{"compound": "HfNiCuIn", "space_group": "P-3m1", "system": "neutral Ni-on-Cu antisite, 32-atom cell, from the pure elements", "method": "HSE06", "remark": "doubtful: it includes the strain energy of another functional's geometry", "energy of formation [eV]": -0.4}
{"compound": "HfRhSn", "space_group": "P-62c", "system": "neutral Sn vacancy, 36-atom cell, from the pure elements", "method": "PBEsol", "energy of formation [eV]": 3.0}
{"compound": "Hf2SnSe6", "space_group": "C2/m", "system": "neutral Se vacancy (next to 3 Hf), 27-atom cell, from the pure elements", "method": "r²SCAN+D3(BJ)", "energy of formation [eV]": 2.9}
{"compound": "Sr2PAt", "space_group": "R-3m", "system": "neutral At-on-P antisite, 28-atom cell, from the pure elements", "method": "r2SCAN", "remark": "doubtful", "energy of formation [eV]": 1.6}
{"compound": "La2Pd4BiSb3", "space_group": "P-4m2", "system": "Sb_i^0, supercell size: 30 atoms, reference: pure elements", "method": "r²SCAN+D3(BJ)-ATM", "energy of formation [eV]": 2.0}
{"compound": "In6NP4As", "space_group": "R3", "system": "neutral As-on-In antisite (site 1 of 4), 24-atom cell, from the pure elements", "method": "LDA", "remark": "doubtful: it includes the strain energy of another functional's geometry", "energy of formation [eV]": 1.6}
{"compound": "ScGaAl6N8", "space_group": "Pm", "system": "neutral Al vacancy (site 5 of 6), 32-atom cell, from the pure elements", "method": "TPSS", "remark": "doubtful: it includes the strain energy of another functional's geometry", "energy of formation [eV]": 9.0}
{"compound": "MnS2O6F2 (manganese(II) fluorosulfate)", "space_group": "P-3", "system": "Mn_S^0, supercell size: 33 atoms, reference: pure elements", "method": "rVV10", "energy of formation [eV]": -0.6}
{"compound": "AgIn3Sb2Te2", "space_group": "P-4m2", "system": "V_Sb^0, supercell size: 32 atoms, reference: pure elements", "method": "LDA", "remark": "doubtful: it includes the strain energy of another functional's geometry", "energy of formation [eV]": 2.8}
{"compound": "Mo3Ir2Cu3", "space_group": "R32", "system": "V_Cu^0, supercell size: 32 atoms, reference: pure elements", "method": "PBEsol", "energy of formation [eV]": 1.0}
{"compound": "ordered Cd0.6Hg0.4Se0.4Te0.6", "space_group": "Cm", "system": "V_Cd^0 (next to 1 Se and 3 Te), supercell size: 30 atoms, reference: pure elements", "method": "PBEsol", "remark": "doubtful", "energy of formation [eV]": 2.3}
{"compound": "Ca2Pt6Si3", "space_group": "P31m", "system": "Si_Pt^0 (10-fold site), supercell size: 33 atoms, reference: pure elements", "method": "r²SCAN+SOC", "energy of formation [eV]": 0.6}
{"compound": "YAg9Bi2", "space_group": "C2/m", "system": "neutral Y-on-Ag antisite (site 1 of 3), 36-atom cell, from the pure elements", "method": "LDA", "remark": "doubtful: it includes the strain energy of another functional's geometry", "energy of formation [eV]": -1.6}
{"compound": "Fe3PtNi4", "space_group": "R-3m", "system": "neutral Fe-on-Pt antisite, 32-atom cell, from the pure elements", "method": "N12", "remark": "doubtful: it includes the strain energy of another functional's geometry", "energy of formation [eV]": 0.8}
{"compound": "MgNi", "space_group": "P63/mmc", "system": "Mg_Ni^0, supercell of 36 atoms, under nickel-rich conditions", "method": "HSE06", "remark": "doubtful: it includes the strain energy of another functional's geometry", "energy of formation [eV]": 0.8}
{"compound": "MoPt2Si3", "space_group": "Pmc21", "system": "neutral Mo interstitial, 24-atom cell, from the pure elements", "method": "r²SCAN+SOC", "remark": "doubtful: it includes the strain energy of another functional's geometry", "energy of formation [eV]": 4.4}